Calculated properties

When perovskite PbTiO3:Zr (6 Zr_Ti per 8 f.u.) (single special quasi-random cell, stress-free bulk, Cc, pseudocubic a ≤ b ≤ c, single domain, 0 K, fixed strain) is calculated with LDA (remark: the same calculation in r2SCAN+rVV10 missed its lab check; the cell is polar, so this may be a frozen ferroelectric's response), the lowest principal static permittivity is 49.8, the middle principal static permittivity is 97.4 and the highest principal static permittivity is 103.